Calculated properties

According to r2SCAN+rVV10, a shorted capacitor of tetragonal (P4mm) BaTiO3 (001) between Pt(001) electrodes (17 cation planes thick, ending in TiO2, fcc Pt strained to fit the film, abrupt single-domain model, with Nb in place of all the outermost cations at its top interface, polarized toward the top interface, planes counted from the interface that the polarization points away from) (remark: not checked against measurements) has an out-of-plane polar off-centering of cations relative to anions in cation plane 13 of 0.15 Å, an out-of-plane polar off-centering of cations relative to anions in cation plane 14 of 0.14 Å, an out-of-plane polar off-centering of cations relative to anions in cation plane 15 of 0.15 Å, an out-of-plane polar off-centering of cations relative to anions in cation plane 16 of 0.14 Å and an out-of-plane polar off-centering of cations relative to anions in cation plane 17 of 0.37 Å.